Task: estimate the r2SCAN result for ordered Cd2Sn0.5Si0.5O4 in P2/m.
Answer: hole conductivity effective mass (directional harmonic mean) 5.668 m_e